DFT results

According to DFT (PBEsol), HgAl2PbBr4 in C2/m (remark: without LO-TO splitting) has a highest Γ-point phonon frequency of 278 1/cm.

According to PET-OMAD-S (machine-learned potential), HfTa2Nb2 in C2/m (remark: without LO-TO splitting) has a highest Γ-point phonon frequency of 161 1/cm.

At the HISS+SOC level, Ba2Ag2SeTeH2 in P4mm (remark: without LO-TO splitting) shows a highest Γ-point phonon frequency of 832 1/cm.

According to PET-OMat-S (machine-learned potential), rock-salt ScS in Fm-3m (+3.6% uniaxial strain along [110], other dimensions held) (remark: without LO-TO splitting) has a highest Γ-point phonon frequency of 307 1/cm.

According to SevenNet-0 (machine-learned potential), Hg3Zn2Se2Te3 in Imm2 (remark: without LO-TO splitting) has a highest Γ-point phonon frequency of 170 1/cm.

According to DFT (PBEsol), AlB3PAs3 in Pm (remark: without LO-TO splitting) has a highest Γ-point phonon frequency of 674 1/cm.

According to PET-OMat-S (machine-learned potential), Ga5As4Sb in Imm2 (remark: without LO-TO splitting) has a highest Γ-point phonon frequency of 249 1/cm.

According to PET-MAD-S 1.6+D3(BJ) (machine-learned potential), La2SeF2Cl2 in R-3m (remark: without LO-TO splitting) has a highest Γ-point phonon frequency of 308 1/cm.

At the HSEsol level, Mo3Ir in Pm-3n (remark: without LO-TO splitting) shows a highest Γ-point phonon frequency of 226 1/cm.

At the r2SCAN meta-GGA level, TeSe3O in P1 (-1% isotropic strain within the (010) plane) (remark: without LO-TO splitting) shows a highest Γ-point phonon frequency of 678 1/cm.

According to r2SCAN meta-GGA, MgSc2Pd3 in P4/mmm (under 10 GPa pressure) (remark: without LO-TO splitting) has a highest Γ-point phonon frequency of 323 1/cm.

According to PET-OMAD-S (machine-learned potential), nickel diphosphide in Pnnm (remark: without LO-TO splitting) has a highest Γ-point phonon frequency of 444 1/cm.

At the optB88-vdW level, La3AlS in Pm-3m (remark: without LO-TO splitting) shows a highest Γ-point phonon frequency of 358 1/cm.

According to r2SCAN meta-GGA, NaCaLaF6 in P3 (-2% isotropic strain within the (0001) plane) (remark: without LO-TO splitting) has a highest Γ-point phonon frequency of 418 1/cm.

According to SevenNet-0 (machine-learned potential), CsRb3K2As2 in P3m1 (uniaxial strain ε = +1% along [0001]) (remark: without LO-TO splitting) has a highest Γ-point phonon frequency of 95 1/cm.

At the r2SCAN meta-GGA level, Cs2OsO2F4 in C2/m (uniaxial strain ε = +2.4% along [001]) (remark: without LO-TO splitting) shows a highest Γ-point phonon frequency of 947 1/cm.

At the HSE06 hybrid DFT level, MgSnO3 in Pnma (remark: without LO-TO splitting) shows a highest Γ-point phonon frequency of 732 1/cm.

According to SG4, Zr3Ga in Pm-3n (remark: without LO-TO splitting) has a highest Γ-point phonon frequency of 251 1/cm.

At the MACE-MPA-0+D3(BJ) (machine-learned potential) level, CaCdZn2S4 in Amm2 (remark: without LO-TO splitting) shows a highest Γ-point phonon frequency of 317 1/cm.

At the DFT (PBEsol) level, Pt2Zn2Si in P-3m1 (remark: without LO-TO splitting) shows a highest Γ-point phonon frequency of 332 1/cm.

According to HSE06 hybrid DFT, Li2Nb2Se3Te in P3m1 (remark: without LO-TO splitting) has a highest Γ-point phonon frequency of 391 1/cm.

At the DFT (PBEsol) level, TiNbGeC in P63mc (remark: without LO-TO splitting) shows a highest Γ-point phonon frequency of 650 1/cm.

According to PET-OMAD-S (machine-learned potential), In4BPSb4 in R3m (remark: without LO-TO splitting) has a highest Γ-point phonon frequency of 518 1/cm.

According to r2SCAN meta-GGA, RbTaSCl4 in C2 (-1% isotropic strain within the (010) plane) (remark: without LO-TO splitting) has a highest Γ-point phonon frequency of 501 1/cm.